DFT results

r2SCAN with spin–orbit coupling gives electrons in NH4LiPO3F (space group P21/c) a highest power factor over relaxation time (300 K) of 3.0 ×10¹⁰ W/(m K² s), a highest power factor over relaxation time (600 K) of 8.5 ×10¹⁰ W/(m K² s) and a highest power factor over relaxation time (900 K) of 15 ×10¹⁰ W/(m K² s).

r2SCAN with spin–orbit coupling predicts that free holes in CaFSbZn (space group No. 129) (remark: The undoped crystal's own electrons and holes change the coefficient by 10 μV/K or more up to 10¹⁹ per cm³ at 600 K and up to 10¹⁹ at 900 K, and the second set's often at heavier doping and lower temperature too. Those values, of which some even have their sign reversed, hang on the gap, and on giving electrons and holes the same relaxation time. r2SCAN usually makes a gap too narrow. HSE06 gives these bands a gap of 0.76 eV) has a highest power factor over relaxation time (300 K) of 32 ×10¹⁰ W/(m K² s), a highest power factor over relaxation time (600 K) of 64 ×10¹⁰ W/(m K² s) and a highest power factor over relaxation time (900 K) of 92 ×10¹⁰ W/(m K² s).

HSE06 with spin–orbit coupling predicts that free holes in AgBiP2S6 (space group No. 2) has a highest power factor over relaxation time (300 K) of 7.9 ×10¹⁰ W/(m K² s), a highest power factor over relaxation time (600 K) of 13 ×10¹⁰ W/(m K² s) and a highest power factor over relaxation time (900 K) of 15 ×10¹⁰ W/(m K² s).

HSE06 with spin–orbit coupling gives free holes in N4SrWZn2 (space group No. 121) a highest power factor over relaxation time (with a coefficient of at least 100 microvolt per K, 300 K) of 16 ×10¹⁰ W/(m K² s).